Formula	Case	Functional	Remark	Bond length averaged over the stretching bonds [Å]
SiO2(101) (α-cristobalite, 4.9 single silanols/nm²)	band of the C-H stretch of CH2 bonded to two C (mixed with the symmetric C-H stretch of CH2 bonded to two C; one mode per cell) at the reacting site after the step O-H* + Ir(EtCp)(cod) → O-Ir(cod)* + EtCpH (cod = 1,5-cyclooctadiene), 1.6 nm² supercell	PBEsol	another conformer than in r2SCAN+rVV10; the product may have lower forms	1.109